S3Se2TeTi3 (R3), at 0.5 GPa / r2SCAN+D3(BJ) / volume per atom: 21 Å³ per atom
CaSbSn2 (P4/mmm), -3% biaxial strain in the (001) plane / r2SCAN / density of electronic states g(E) within roughly 0.2 eV on either side of the Fermi level: 0.490 states/eV per atom / ⟨σ_∥⟩ (tension positive): -1.798 GPa
AsFO (Pna21), +3% uniaxial strain along [001] / r2SCAN+D3(BJ) / ΔE vs. the undeformed cell: 1.010 meV/atom / uniaxial stress σ (positive in tension): 0.640 GPa
Cd2HgS2Se2Zn (Pmm2) / PBEsol / volume per atom: 25 Å³ per atom
AlInNa2S3Se (P1) / PBEsol / B_0: 30 GPa
CN2ORu4 (P2/m) / r2SCAN / formation energy per atom: 0.5 eV/atom
Cu3Pt2 (R-3m) / r2SCAN / formation energy per atom: -0.1 eV/atom
AlCu2Ni (I-4m2) / WC / formation energy per atom: -0.3 eV/atom
Al2S4Sr (I422), on the lattice of BaAl2S4 / TASK / theoretical minimum direct energy gap: 5.784 eV
Cd2Zn3Se3Te2 (R3m), +1% biaxial strain in the (11-20) plane / PET-OMat-S (machine-learned potential) (remark: without LO-TO splitting) / highest phonon wavenumber at q = 0 (without LO–TO splitting): 213 cm-1
BaF2Sr (C2/m) / optPBE-vdW / density of electronic states g(E) within roughly 0.4 eV on either side of the Fermi level: 0.373 states/eV per atom
SbScSe (I4/mmm), on the lattice of ScAsSe / HSE06 / frequency of the lowest Γ-point optical mode (negative values denote imaginary frequencies): -33.06 cm-1
GaMg3 (I4/mmm) / r2SCAN / D_calc: 2.921 g/cm³ / ⟨d_NN⟩: 3.048 Å / lattice constant a: 4.310 Å / c-axis length: 8.729 Å / ⟨d_NN⟩ (Mg site, 12-fold coordination): 3.061 Å
Al4As2PSb (P-42m) / GFN1-xTB (tight binding) / B_0: 70 GPa
As2OSeS (P1), -2.4% biaxial strain in the (010) plane / HSE06+D3(BJ) / volume per atom: 19 Å³ per atom
Ag6BaMg4Sr (P6/mmm), +3% biaxial strain in the (10-10) plane / PET-OMAD-S (machine-learned potential) / ΔE vs. the undeformed cell: 9.345 meV/atom / ⟨σ_∥⟩ (tension positive): 2.152 GPa